Computed values

compound, space group, case, functional, remark, result
KMgH3, Pm-3m, "neutral H vacancy, 40-atom cell", PBEsol, doubtful, total magnetization of the cell 1 μB
CsSb2Se4, P-1, "neutral vacant Sb site (5-fold site), 28-atom cell, from the pure elements", PBEsol, -, formation energy E_f 2.05 eV
TiW, P2_1/m, "neutral vacant Ti site, 32-atom cell", r2SCAN, -, D(E) averaged from about 0.4 eV below to about 0.4 eV above EF 1.145 states/eV per atom
WReO6, P4/mmm, "Nb on the Re site, 1 in 4", revPBE, doubtful, D(E) averaged from about 0.4 eV below to about 0.4 eV above EF 0.127 states/eV per atom
TiCoSi, P-62m, -, PBE, -, lattice parameter a 6.023 Å; lattice parameter c 3.712 Å
Al2PAs(11-20) surface, P3m1, 11.9 Å film, r2SCAN, doubtful: it includes the strain energy of another functional's geometry, surface formation energy 0.84 J m⁻²
CrTaO4, Cmmm, "(010) surface, 9.8 Å film", PET-OMat-S (machine-learned potential), -, surface formation energy 0.62 J m⁻²
Hf3ZrS8, P2/m, "sheet, 2 layers", rev-vdW-DF2, -, EA 5.45 eV
CsTlClBr, P4mm, -, PBE, -, lattice parameter a 4.856 Å; lattice parameter c 7.310 Å
AuGa, Pnma, "(010) surface, 3.7 Å film", r2SCAN, doubtful, D(E) averaged from about 0.2 eV below to about 0.2 eV above EF 0.326 states/eV per atom
B2NP, P3m1, -, r2SCAN+SOC, -, calculated VBM–CBM gap 0.62 eV
Ni2PSbS2, P2_1, -, SevenNet-l3i5 (machine-learned potential), -, bulk elastic modulus 83 GPa